Computed values

[r²SCAN+rVV10] amorphous SiO₂ surface carrying 4.1 × 10¹⁴ OH/cm², band of the umbrella of CH3 bonded to C (mixed with the wag of CH2 bonded to C and N; 3 modes per cell) at the reacting site after the step O-H* + Hf(NEtMe)4 → O-Hf(NEtMe)3* + HNEtMe, simulation cell of 1.5 nm² (remark: not checked against measurements; one small patch, and a learned potential made the glass; the product may have lower forms): infrared intensity per cell for polarization perpendicular to the surface = 7.3 km/mol
[DFT (PBEsol)] fully H-covered Si(110) surface (one terminal H per first-layer Si), band of the Si-H stretch of SiH bonded to three Si (4 modes per cell) at the reacting site after the step Si-H* + MoO2Cl2 → Si-MoO2Cl* + HCl, simulation cell of 1.3 nm² (remark: not checked against measurements; a dipole slope is far from the other methods'; the product may have lower forms): infrared intensity per cell for polarization perpendicular to the surface = 5.0 km/mol